YS2 (yttrium disulfide) (P21/c), temperature: 300
functional: Boltzmann equation in the hybrid HSE06
mean lattice thermal conductivity in HSE06 at 300 K: 2.83 W/(m K)
lattice thermal conductivity in its worst direction at 300 K by the Boltzmann equation in HSE06: 2.68 W/(m K)
ratio of the best direction's lattice thermal conductivity to the worst's at 300 K by the Boltzmann equation in HSE06: 1.12
mean width of the phonons, as a share of their frequency, at 300 K by the Boltzmann equation in HSE06: 1.79 %
share of the lattice thermal conductivity that is tunnelling between modes at 300 K by the Boltzmann equation in HSE06: 7.98 %

Ba3Si2As4 (C2/c)
functional: DD-r2SCANH with spin-orbit coupling
computed band gap: 1.5 eV

Sr2AmTiO6 (P4/mmm)
functional: DFT-r2SCAN
formation energy: -3.1 eV/atom

Ca2Ge3O8 (C2/m)
functional: a fit to the RPA's screening (on r2SCAN's bands)
inverse range of the screening: 1.44 Å⁻¹

P4Se3 (Pnma)
functional: HSE06+D3
volume: 24 Å³/atom

NdTiGe (P4/nmm)
functional: DFT-r2SCAN
shear modulus: 49 GPa
Young's modulus: 122 GPa

Y3GaS6 (Cmc21)
functional: r2SCAN+rVV10
volume: 23 Å³/atom

Ag4HgGe2S7 (11-1) surface (Cc)
functional: DFT-r2SCAN
remark: may be polar
surface energy: 0.3 J/m2

Pd3CuGa4 (R3)
functional: DFT-r2SCAN
volume: 14 Å³/atom

Ta2Fe3Ge (01-12) surface (R-3m)
functional: DFT-r2SCAN
surface energy: 2.8 J/m2

LiCd2InSe4 (Pmn21), temperature: 300, carriers: holes, doping: 19
functional: DFT-r2SCAN
mobility of holes at 300 K by AMSET along the second-best axis: 13 cm²/(V s)
share of polar phonons in the pure crystal's scattering of holes at 300 K: 96 %
rate at which polar phonons scatter holes in the pure crystal at 300 K: 117.7 per ps
mobility with 10¹⁹ holes per cm³ at 300 K by AMSET: 20 cm²/(V s)
conductivity with 10¹⁹ holes per cm³ at 300 K by AMSET: 32 S/cm
peak power factor with holes at 300 K by AMSET along the best axis: 13.6 μW/(cm K²)

LaRhAl6 (P4/mmm)
functional: DFT-r2SCAN
computed band gap: 0.0 eV

Sr2Zn3As2O2 (105) surface (I4/mmm)
functional: DFT-r2SCAN
remark: may be polar
surface energy: 0.9 J/m2

Ag2AsSe3 (Imm2)
functional: r2SCAN+rVV10
magnetic moment: 0.0 μB/atom

CaCuN (P4/mmm)
functional: r2SCAN+rVV10
density: 4.30 g/cm³
energy above competing phases: 90 meV/atom
cohesive energy: 4.31 eV/atom

Ca2SnO4 (calcium orthostannate) (Pbam)
functional: DD-RSH-CAM with spin-orbit coupling
computed excess of the least direct gap over the band gap by DD-RSH-CAM: 0.19 eV